Computed values

Task: estimate the transition-state theory on optB88-vdW//r2SCAN+rVV10 result for the reaction O-H* + HfCp(OMe)3 → O-Hf(OMe)3* + CpH (HfCp(OMe)3 = (cyclopentadienyl)trimethoxohafnium) on methylated amorphous SiO₂ as a model for SiOCH, with 2.8 Si–CH₃ nm⁻² and 1.4 OH nm⁻² (at a gas pressure of 10 Pa, in a 1.45 nm² simulation cell) (remark: r2SCAN+rVV10 missed its lab check on sticking probabilities; one patch of a glass that a learned potential made; the slab may have a lower form; with estimated vibrations).
Answer: log10 of the net turnover frequency in s⁻¹ at 150 °C, neglecting competing reactions -0.4, log10 of the net turnover frequency in s⁻¹ at 250 °C, neglecting competing reactions -1.2, log10 of the net turnover frequency in s⁻¹ at 350 °C, neglecting competing reactions -1.7 and log10 of the net turnover frequency in s⁻¹ at 450 °C, neglecting competing reactions -2.1

Task: estimate the transition-state theory on r2SCAN+rVV10 result for the reaction Mo(NtBu)2(NMe2)2 → Mo(NtBu)(NMe2)2* + NtBu* (Mo(NtBu)2(NMe2)2 = bis(tert-butylimido)bis(dimethylamido)molybdenum) at a full inhibitor layer of pyridine (bound by pyridine → C5H4N* + ½ H2; 4.7 per nm²) on clean W(110) (at a gas pressure of 10 Pa, in a 1.48 nm² simulation cell) (remark: not checked against measurements; a surface atom is drawn up, over an unknown barrier; from a constrained structure, not a true saddle; the final products' energy is unknown; with estimated vibrations).
Answer: log10 of the net turnover frequency in s⁻¹ at 150 °C, neglecting competing reactions -73.5, log10 of the net turnover frequency in s⁻¹ at 250 °C, neglecting competing reactions -60.7 and log10 of the net turnover frequency in s⁻¹ at 350 °C, neglecting competing reactions -52.0

Q: What does transition-state theory on optB88-vdW//r2SCAN+rVV10 give for the reaction aniline → NHPh* + H* (by N-H scission) on w-CoO(0001) with a bridging OH density of 5.7 × 10¹⁴ cm⁻² (Co native oxide model) (at a gas pressure of 10 Pa, in a 1.40 nm² simulation cell) (remark: r2SCAN+rVV10 missed its lab check on sticking probabilities; a lower path may exist; includes a rearrangement of the surface; the product can fall back, so it assumes a further step that takes 1 s; this method nearly closes the oxide's gap; with estimated vibrations)?
A: The log10 of the net turnover frequency in s⁻¹ at 150 °C, neglecting competing reactions is -5.8, the log10 of the net turnover frequency in s⁻¹ at 250 °C, neglecting competing reactions is -4.8, the log10 of the net turnover frequency in s⁻¹ at 350 °C, neglecting competing reactions is -5.7 and the log10 of the net turnover frequency in s⁻¹ at 450 °C, neglecting competing reactions is -6.9.

Q: What does transition-state theory on optB88-vdW//r2SCAN+rVV10 give for the reaction Ru(tmm)(CO)3 → Ru(tmm)(CO)2* + CO* (Ru(tmm)(CO)3 = tricarbonyl(trimethylenemethane)ruthenium) at a full inhibitor layer of thiophene (bound by thiophene → C4H4S*; 2.5 per nm²), less one molecule per cell, on clean Ru(0001) (at a gas pressure of 10 Pa, in a 1.57 nm² simulation cell) (remark: not checked against measurements; from a constrained structure, not a true saddle; the inhibitors move aside, over an unknown barrier; the top may be a constrained point on the way into the layer; with estimated vibrations)?
A: The log10 of the net turnover frequency in s⁻¹ at 150 °C, neglecting competing reactions is 2.2, the log10 of the net turnover frequency in s⁻¹ at 250 °C, neglecting competing reactions is 1.6 and the log10 of the net turnover frequency in s⁻¹ at 350 °C, neglecting competing reactions is 0.9.

Q: What does transition-state theory on rev-vdW-DF2//r2SCAN+rVV10 give for the reaction C5H9O2* + H2 → tBuCOOH + H* at a full inhibitor layer of pivalic acid (bound by tBuCOOH + OH* → C5H9O2* + H2O; 3.6 per nm²) on amorphous Al₂O₃ surface with an OH density of 7.2 nm⁻² (at a gas pressure of 10 Pa, in a 1.11 nm² simulation cell) (remark: r2SCAN+rVV10 missed its lab check on layers' densities and losses; a higher saddle may lie on the way; one patch of a glass that a learned potential made; the loss may only thin the layer; the slab has a lower form)?
A: The log10 of the net turnover frequency in s⁻¹ at 150 °C, neglecting competing reactions is -16.8, the log10 of the net turnover frequency in s⁻¹ at 250 °C, neglecting competing reactions is -12.0, the log10 of the net turnover frequency in s⁻¹ at 350 °C, neglecting competing reactions is -9.2 and the log10 of the net turnover frequency in s⁻¹ at 450 °C, neglecting competing reactions is -7.5.

Q: What does transition-state theory on ωB97M-V//r2SCAN+rVV10 give for the reaction O-H* + Ru(EtCp)2 → O-Ru(EtCp)* + EtCpH (Ru(EtCp)2 = bis(ethylcyclopentadienyl)ruthenium) at a full inhibitor layer of 3-hexyne (bound by hexyne + H* → C6H11*; 2.5 per nm²), less one molecule per cell, on amorphous HfO₂ surface with an OH density of 6.7 nm⁻² (at a gas pressure of 10 Pa, in a 1.19 nm² simulation cell) (remark: not checked against measurements; crowded by its periodic images; from a constrained structure, not a true saddle; one patch of a glass that a learned potential made; with estimated vibrations)?
A: The log10 of the net turnover frequency in s⁻¹ at 150 °C, neglecting competing reactions is -20.2, the log10 of the net turnover frequency in s⁻¹ at 250 °C, neglecting competing reactions is -16.3 and the log10 of the net turnover frequency in s⁻¹ at 350 °C, neglecting competing reactions is -13.9.

Q: What does transition-state theory on r2SCAN+rVV10 give for the reaction N-H* + Mo(NtBu)2(NMe2)2 → N-Mo(NtBu)(NHtBu)(NMe2)2* (Mo(NtBu)2(NMe2)2 = bis(tert-butylimido)bis(dimethylamido)molybdenum) on non-crystalline Si₃N₄ with 4.3 surface NH₂ and 4.3 surface NH per square nanometer (at a gas pressure of 10 Pa, in a 2.33 nm² simulation cell) (remark: this method missed its lab check on sticking probabilities; a lower path may exist; its edge-sharing tetrahedra may be unusually reactive; one patch of a glass that a learned potential made; the product can fall back, so it assumes a further step that takes 1 s; the slab has a lower form; with estimated vibrations)?
A: The log10 of the net turnover frequency in s⁻¹ at 150 °C, neglecting competing reactions is -10.2, the log10 of the net turnover frequency in s⁻¹ at 250 °C, neglecting competing reactions is -11.6, the log10 of the net turnover frequency in s⁻¹ at 350 °C, neglecting competing reactions is -12.7 and the log10 of the net turnover frequency in s⁻¹ at 450 °C, neglecting competing reactions is -13.4.

Q: What does transition-state theory on optB88-vdW//r2SCAN+rVV10 give for the reaction Mo(PhEt)2 → Mo(PhEt)* + PhEt* (Mo(PhEt)2 = bis(ethylbenzene)molybdenum) at a full inhibitor layer of trimethoxy(propyl)silane (bound by Si(nPr)(OMe)3 → SiC5H13O2* + CH3O*; 1.7 per nm²) on clean (100)-oriented TiN surface (at a gas pressure of 10 Pa, in a 1.78 nm² simulation cell) (remark: not checked against measurements; from a constrained structure, not a true saddle; the final products' energy is unknown; with estimated vibrations)?
A: The log10 of the net turnover frequency in s⁻¹ at 150 °C, neglecting competing reactions is -48.1, the log10 of the net turnover frequency in s⁻¹ at 250 °C, neglecting competing reactions is -39.2 and the log10 of the net turnover frequency in s⁻¹ at 350 °C, neglecting competing reactions is -33.2.

Task: estimate the transition-state theory on r2SCAN+rVV10 result for the reaction SiH3(NiPr2) → SiH2(NiPr2)* + H* (SiH3(NiPr2) = (diisopropylamino)silane) at a full inhibitor layer of aniline (bound by aniline → C6H6N* + ½ H2; 2.6 per nm²) on clean Mo(110) (at a gas pressure of 10 Pa, in a 1.54 nm² simulation cell) (remark: not checked against measurements; a product has no bond to the surface, and might desorb; other bonds change too; with estimated vibrations).
Answer: log10 of the net turnover frequency in s⁻¹ at 150 °C, neglecting competing reactions -12.3, log10 of the net turnover frequency in s⁻¹ at 250 °C, neglecting competing reactions -10.3 and log10 of the net turnover frequency in s⁻¹ at 350 °C, neglecting competing reactions -8.9

Q: What does transition-state theory on r2SCAN+rVV10 give for the reaction [C2H5O]* + Ru(EtCp)2 → EtCp* + [C2H5O]Ru(EtCp) (Ru(EtCp)2 = bis(ethylcyclopentadienyl)ruthenium) at a full inhibitor layer of ethanol (bound by EtOH + OH* → C2H5O* + H2O; 4.1 per nm²) on amorphous TiO₂ surface with an OH density of 4.1 nm⁻² (at a gas pressure of 10 Pa, in a 1.46 nm² simulation cell) (remark: not checked against measurements; no saddle was found; one patch of a glass that a learned potential made; the products lie above the transition state; with estimated vibrations)?
A: The log10 of the net turnover frequency in s⁻¹ at 150 °C, neglecting competing reactions is -26.9, the log10 of the net turnover frequency in s⁻¹ at 250 °C, neglecting competing reactions is -21.1 and the log10 of the net turnover frequency in s⁻¹ at 350 °C, neglecting competing reactions is -17.2.

Q: What does transition-state theory on optB88-vdW//r2SCAN+rVV10 give for the reaction Hf(NMe2)4 → C8H23HfN4* + H* (by C-H scission; Hf(NMe2)4 = tetrakis(dimethylamido)hafnium) at a full inhibitor layer of butyl(dimethylamino)dimethylsilane (bound by SiMe2(nBu)(NMe2) → SiC8H20N* + ½ H2; 1.3 per nm²) on clean Cu(111) (at a gas pressure of 10 Pa, in a 1.48 nm² simulation cell) (remark: not checked against measurements; assumes that the H is carried off; with estimated vibrations)?
A: The log10 of the net turnover frequency in s⁻¹ at 150 °C, neglecting competing reactions is -10.0, the log10 of the net turnover frequency in s⁻¹ at 250 °C, neglecting competing reactions is -9.1 and the log10 of the net turnover frequency in s⁻¹ at 350 °C, neglecting competing reactions is -8.5.

Q: What does transition-state theory on rev-vdW-DF2//r2SCAN+rVV10 give for the reaction N-H* + Ru(tmm)(CO)3 → N-Ru(CO)3(tmm·H)* (Ru(tmm)(CO)3 = tricarbonyl(trimethylenemethane)ruthenium) on amorphous Si₂N₂O substrate exposing 1.7 NH₂, 3.4 OH and 3.4 NH sites per square nanometer (at a gas pressure of 10 Pa, in a 1.18 nm² simulation cell) (remark: this method missed its lab check on sticking probabilities; a lower path may exist; its edge-sharing tetrahedra may be unusually reactive; one patch of a glass that a learned potential made; the product can fall back, so it assumes a further step that takes 1 s; the slab has a lower form; with estimated vibrations)?
A: The log10 of the net turnover frequency in s⁻¹ at 150 °C, neglecting competing reactions is -18.5, the log10 of the net turnover frequency in s⁻¹ at 250 °C, neglecting competing reactions is -17.6, the log10 of the net turnover frequency in s⁻¹ at 350 °C, neglecting competing reactions is -17.0 and the log10 of the net turnover frequency in s⁻¹ at 450 °C, neglecting competing reactions is -16.6.

Task: estimate the transition-state theory on r2SCAN+rVV10 result for the reaction O-H* + butanal → O-(butanal·H)* on hydroxylated monoclinic ZrO₂(1̄11) facet bearing 4.5 bridging OH groups per square nanometer (at a gas pressure of 10 Pa, in a 1.33 nm² simulation cell) (remark: this method missed its lab check on sticking probabilities; includes a rearrangement of the surface; the product can fall back, so it assumes a further step that takes 1 s).
Answer: log10 of the net turnover frequency in s⁻¹ at 150 °C, neglecting competing reactions -8.6, log10 of the net turnover frequency in s⁻¹ at 250 °C, neglecting competing reactions -9.7, log10 of the net turnover frequency in s⁻¹ at 350 °C, neglecting competing reactions -10.5 and log10 of the net turnover frequency in s⁻¹ at 450 °C, neglecting competing reactions -11.1

Q: What does transition-state theory on rev-vdW-DF2//r2SCAN+rVV10 give for the reaction Ru(tmm)(CO)3 → Ru(tmm)(CO)2* + CO (Ru(tmm)(CO)3 = tricarbonyl(trimethylenemethane)ruthenium) at a full inhibitor layer of butylphosphonic acid (bound by BuPO3H2 + OH* → PC4H10O3* + H2O; 1.4 per nm²) on amorphous WO₃ with an OH density of 4.1 nm⁻², as a model of native W oxide (at a gas pressure of 10 Pa, in a 1.46 nm² simulation cell) (remark: not checked against measurements; an unconfirmed saddle; one patch of a glass that a learned potential made; with estimated vibrations)?
A: The log10 of the net turnover frequency in s⁻¹ at 150 °C, neglecting competing reactions is -14.9, the log10 of the net turnover frequency in s⁻¹ at 250 °C, neglecting competing reactions is -12.2 and the log10 of the net turnover frequency in s⁻¹ at 350 °C, neglecting competing reactions is -10.3.

Task: estimate the transition-state theory on HSE06-D3(BJ)//r2SCAN+rVV10 result for the reaction C4H9S* + H2O → BuSH + OH* at a full inhibitor layer of butanethiol (bound by BuSH + OH* → C4H9S* + H2O; 3.1 per nm²) on amorphous Ta2O5 with 4.7 OH per nm² (1.27 nm² cell, gas at 10 Pa) (remark: r2SCAN+rVV10 missed its lab check on layers' densities and losses; one patch of a glass that a learned potential made; the slab has a lower form).
Answer: log10 of the net turnover frequency in s⁻¹ at 150 °C, neglecting competing reactions 2.6, log10 of the net turnover frequency in s⁻¹ at 250 °C, neglecting competing reactions 2.3, log10 of the net turnover frequency in s⁻¹ at 350 °C, neglecting competing reactions 2.0 and log10 of the net turnover frequency in s⁻¹ at 450 °C, neglecting competing reactions 1.9

Q: What does transition-state theory on HSE06-D3(BJ)//r2SCAN+rVV10 give for the reaction RuO4 → RuO3* + O* (with further changes of bonds, opening one of the surface's Si-Si bonds, with one of its O inserted into a bond of the surface) on Si(100) (2×1) reconstructed surface with every dimer atom capped by one H (at a gas pressure of 10 Pa, in a 1.18 nm² simulation cell) (remark: r2SCAN+rVV10 missed its lab check on sticking probabilities; a higher saddle may lie on the way; a lower, reacted state exists; a spin crossing wasn't calculated; a structure isn't fully relaxed; an electron probably moves on adsorption; an unconfirmed saddle; other bonds change too; the path was followed in a higher electronic state; with estimated vibrations)?
A: The log10 of the net turnover frequency in s⁻¹ at 150 °C, neglecting competing reactions is 4.3, the log10 of the net turnover frequency in s⁻¹ at 250 °C, neglecting competing reactions is 4.3, the log10 of the net turnover frequency in s⁻¹ at 350 °C, neglecting competing reactions is 4.2 and the log10 of the net turnover frequency in s⁻¹ at 450 °C, neglecting competing reactions is 4.2.